Simulation summary

## W3MoS2Se6 (P3m1)
DFT-LDA results
remark: doubtful: it includes the strain energy of another functional's geometry
energy of formation: -0.72 eV per atom